DFT results

[DFT (PBEsol)] rhombohedral Be3Mg2S2Se3 (space group R3m): formation energy = -0.98 eV/atom
[DFT (PBEsol)] rhombohedral intermetallic PtAl3 (space group R-3m): lowest optical phonon at the zone centre (negative if imaginary) = 109.1 cm⁻¹
[Hartree-Fock] Ca2Ti2SnO8 (space group C2/m): shear modulus (Hill average) = 67.05 GPa, Young's modulus (Hill average) = 174.5 GPa, Poisson's ratio (Hill average) = 0.301, longitudinal speed of sound in a polycrystal = 7.545 km/s, transverse speed of sound in a polycrystal = 4.024 km/s, elastic Debye temperature = 568.7 K
[DFT (PBEsol)] rhombohedral intermetallic CrRu2Pb (space group R-3m): transverse speed of sound in a polycrystal = 2.743 km/s, elastic Debye temperature = 368.4 K
[TASK] 2H-WSe2 (space group P63/mmc), -2% uniaxial strain along [0001]: calculated band gap = 1.25 eV; vs lab value: unstrained WSe2 (layer-type, P63/mmc): band gap = 1.2 eV
[LAK] orthorhombic Ca2GaIrRuSi (space group Pmm2), +6.75% [010]/[100] shear strain: density of states within about 0.2 eV of the Fermi level = 0.265 states/eV per atom
[DFT (PBEsol)] tetragonal ordered Ga0.5Al0.5P (space group I-42d), (001) in-plane biaxial strain of +3%, no out-of-plane cell relaxation: energy relative to the unstrained cell = 20.10 meV/atom, mean in-plane stress, positive in tension = 5.138 GPa
[rVV10] monoclinic ordered LaSe0.75S0.25At (space group Cm): formation energy = -1.84 eV/atom
[DFT (PBEsol)] rhombohedral CaMnF6 (calcium manganese fluoride) (space group R-3), (0001) in-plane biaxial strain of +1.5%, no out-of-plane cell relaxation (remark: without LO-TO splitting): highest zone-center phonon frequency = 629 cm-1
[BEEF-vdW] BaAu2P4 (space group I4/mmm): density of states within about 0.2 eV of the Fermi level = 0.416 states/eV per atom
[DFT (PBEsol)] Ti3Ni3InGa2 (space group Amm2): volume = 14.1 Å³/atom
[SCAN] Mg2CdZn2S5 (space group R3m): calculated smallest direct gap = 2.421 eV
[rVV10] C2I4S2 (space group P21/c): density = 4.102 g/cm³, mean distance to the nearest neighbour = 2.034 Å, lattice constant a = 6.428 Å, lattice constant b = 6.558 Å, lattice constant c = 11.47 Å, β of the conventional cell = 94.13 °
[DFT (PBEsol)] trigonal LaSc2S3 (lanthanum scandium sulfide) (space group P-3m1): volume = 19.3 Å³/atom
[SOGGA] ZrTa3Ge2 (space group Fmm2): volume = 17.0 Å³/atom
[Stillinger-Weber (force field)] rhombohedral ordered Cd0.8Hg0.2Se0.4Te0.6 (space group R3m): shear modulus (Hill average) = 21.82 GPa, Young's modulus (Hill average) = 56.60 GPa, elastic constant C11 = 77.67 GPa, elastic constant C12 = 31.79 GPa, elastic constant C13 = 29.44 GPa, elastic constant C33 = 81.25 GPa
[PBEsol+D3(BJ)] monteponite (CdO): density of states within about 0.4 eV of the Fermi level = 0.280 states/eV per atom
[DFT (r2SCAN)] hexagonal LaAuSb (lanthanum gold antimonide) (space group P63mc) (remark: doubtful: two programs disagree under PBEsol): resistivity times mean free path, ρλ (in the basal plane) = 81.25 10⁻¹⁶ Ω m²
[HSE06+D3] monoclinic BrGaI2 (space group Cm): density = 4.113 g/cm³, mean distance to the nearest neighbour = 2.434 Å, lattice constant a = 14.22 Å, lattice constant b = 4.100 Å, lattice constant c = 6.169 Å, β of the conventional cell = 115.1 °
[PBEsol+D4] BaCuO2 (space group P4/mmm): formation energy = -1.70 eV/atom
[BLYP] tetragonal AgIn3Sb2Te2 (space group P-4m2), +1% biaxial strain parallel to (001): energy relative to the unstrained cell = 0.957 meV/atom, mean in-plane stress, positive in tension = 0.405 GPa
[SevenNet-l3i5 (machine-learned potential)] tetragonal ZrNi2B2 (zirconium nickel boride) (space group I4/mmm): formation energy = -0.69 eV/atom
[DFT (r2SCAN)] tetragonal intermetallic PdCo8 (space group I4/mmm), +1% biaxial strain parallel to (001): strain normal to the (001) plane = -1.271 %
[DFT (r2SCAN)] tetragonal intermetallic Mo2AlRh (space group I4/mmm): formation energy = -0.34 eV/atom